Computed values

amorphous In0.7Hf0.3O1.65 on 4H-SiC by r2SCAN with hybrid band edges (remark: a learned potential made the glass; this method failed a lab check: barrier for electrons) → conduction band offset Ec(In₀.₇Hf₀.₃O₁.₆₅) − Ec(4H-SiC) -1.712 eV
CdS/GaAsSb (Sb fraction 0.5), pseudomorphic on InP(110) by HSE06 + spin-orbit coupling → valence band offset Ev(CdS) − Ev(GaAs₀.₅Sb₀.₅) -1.796 eV, computed bandgap of CdS 2.087 eV, computed bandgap of GaAs₀.₅Sb₀.₅ 0.726 eV
cubic LiZn(100) on orthorhombic CaNb₂O₄(100) by r2SCAN+rVV10 (remark: this method failed a lab check: work of separation) → work of separation per unit area 1.20 J/m2
tetragonal CdSnAs₂(110) with a tetragonal InGaAs₂(100) [zincblende (110)] overlayer by r2SCAN+rVV10 with HSE06 band edges → valence band offset Ev(InGaAs₂) − Ev(CdSnAs₂) -0.01 eV, conduction band offset Ec(InGaAs₂) − Ec(CdSnAs₂) 0.35 eV
cubic Ir(111)/tetragonal CuBSe₂(103) Schottky contact by r2SCAN+rVV10 with HSE06 band edges (remark: this method failed a lab check: a barrier's change between two metals on one substrate) → Schottky barrier to the conduction band 1.74 eV, Schottky barrier to the valence band 0.61 eV
crystalline AlTi/amorphous HfO₂ interface, interfacial oxygen 2 nm⁻² by DFT (r2SCAN) (remark: a learned potential made the glass; this method failed its lab check) → WF_eff 3.666 eV
amorphous In₀.₆Hf₀.₄O₁.₇/GaN gate stack by r2SCAN with hybrid band edges (remark: a learned potential made the glass) → valence band offset Ev(GaN) − Ev(In₀.₆Hf₀.₄O₁.₇) 1.112 eV
Fe(110) on TaN(11−20) (ε-TaN structure) by r2SCAN+rVV10 → interface separation energy 3.21 J/m2, Wad (capped at 2γ_metal) 3.21 J/m2, θc 83 degrees, interfacial spacing d 1.70 Å
RuAl(110) bonded to polar orthorhombic hafnia-type HfO₂(110) by r2SCAN+rVV10 (remark: this method failed a lab check: a work of adhesion's change between two substrates) → interface separation energy 1.86 J/m2, Wad (capped at 2γ_metal) 1.86 J/m2, θc 108 degrees
Zr₃Si₂/Si(100), with segregated Ga by r2SCAN with HSE06 band edges (remark: this method failed its lab check) → Schottky barrier to the conduction band 0.26 eV, Schottky barrier to the valence band 0.85 eV
anti-Ruddlesden-Popper Ca₄P₂O(001) on TiO₂(100) (P4₂/mnm) by r2SCAN+rVV10 → work of separation per unit area 0.99 J/m2, minimum distance across the interface d_min 2.22 Å, interface dipole barrier -1.73 eV
trigonal NiTe₂(0001) on triclinic HfZrO₄(101) [baddeleyite (-101)] by r2SCAN+rVV10 → minimum distance across the interface d_min 2.23 Å, interface dipole barrier -0.07 eV
Pd(111) bonded to Sr-terminated SrHfO₃(101) by r2SCAN+rVV10 with HSE06 band edges → Schottky barrier to the conduction band 3.27 eV
tetragonal PrOBr(001) on cubic BaSe(100) by r2SCAN+rVV10 → work of separation per unit area 0.23 J/m2, minimum distance across the interface d_min 3.64 Å, interface dipole barrier -0.11 eV
CuGa₂/InP(100) by DFT (r2SCAN) → energy per unit interface area 0.62 J/m2
tetragonal ZnSiAs₂(110) with a chalcopyrite MgGeP₂(110) overlayer by r2SCAN+rVV10 with HSE06 band edges (remark: not checked against measurements) → valence band offset Ev(MgGeP₂) − Ev(ZnSiAs₂) -0.69 eV, conduction band offset Ec(MgGeP₂) − Ec(ZnSiAs₂) -0.29 eV
crystalline MoWN2 on amorphous Al2O3 with 4.5 O/nm² between them by DFT (r2SCAN) (remark: a learned potential made the glass; this method failed its lab check) → WF_eff 5.058 eV
ZrNi/AlGaAs₂(001) by DFT (r2SCAN) → energy per unit interface area -0.27 J/m2
F-43m InP(110) on F-43m GaSb(110) by r2SCAN+rVV10 (remark: this method missed its lab check) → conduction band offset Ec(InP) − Ec(GaSb) -0.25 eV
Ru on InGaAs2(110) by r2SCAN with HSE06 band edges (remark: this method failed a lab check: a barrier's change between two contacts on one III–V crystal; this method failed a lab check: a barrier's change between two nitrides or other such compounds on Si or Ge) → Schottky barrier to the conduction band -0.44 eV, Schottky barrier to the valence band 0.96 eV
ScCo₂/4H-SiC(0001) by r2SCAN with HSE06 band edges (remark: this method failed its lab check) → Schottky barrier to the conduction band 1.60 eV, Schottky barrier to the valence band 1.53 eV
CuAu(101) bonded to RuO₂(101) by r2SCAN+rVV10 → interface separation energy 1.52 J/m2, Wad (capped at 2γ_metal) 1.52 J/m2, θc 85 degrees, interfacial spacing d 1.63 Å
monolayer HfSe2 on Sb(0001) by r2SCAN+rVV10 → unrelaxed work of adhesion 0.248 J/m2, height of the monolayer above the substrate surface 3.396 Å, work function Φ of the contact 4.337 eV, shift of the vacuum level caused by the 2D overlayer 0.614 eV
TeO2 on WSe2 by HSE06 with r2SCAN's spin-orbit shift → computed bandgap of WSe₂ 1.720 eV, computed bandgap of TeO₂ 3.665 eV
orthorhombic CsO(010) on rhombohedral Bi₂Te₃(0001) by r2SCAN+rVV10 → work of separation per unit area 0.38 J/m2, minimum distance across the interface d_min 3.60 Å, interface dipole barrier -1.90 eV
PbZn on amorphous Al2O3 by DFT (r2SCAN) (remark: a learned potential made the glass; this method failed a lab check: effective work function on HfO₂) → WF_eff 4.030 eV
Ni₂Si/Si(110), with segregated Y by r2SCAN with HSE06 band edges (remark: this method failed its lab check) → Schottky barrier to the conduction band 0.39 eV, Schottky barrier to the valence band 0.73 eV
ZrIr₂/GaN(10-10) by DFT (r2SCAN) → energy per unit interface area 1.22 J/m2
cubic PbS(100) on tetragonal Ba₃In₂O₆(001) by r2SCAN+rVV10 → work of separation per unit area 1.01 J/m2, minimum distance across the interface d_min 2.58 Å, interface dipole barrier 1.71 eV
rock-salt ThP(100)/tetragonal ScPO₄(110) Schottky contact by r2SCAN+rVV10 with HSE06 band edges (remark: this method failed a lab check: a barrier's change between two metals on one substrate) → Schottky barrier to the conduction band 1.04 eV, Schottky barrier to the valence band 5.67 eV
YAg/InGaAs₂(001) by r2SCAN with HSE06 band edges (remark: this method failed its lab check) → Schottky barrier to the conduction band -0.21 eV, Schottky barrier to the valence band 0.73 eV
Zr₃Au/ZnO(0001) by r2SCAN with HSE06 band edges (remark: this method failed its lab check) → Schottky barrier to the conduction band -0.68 eV, Schottky barrier to the valence band 3.18 eV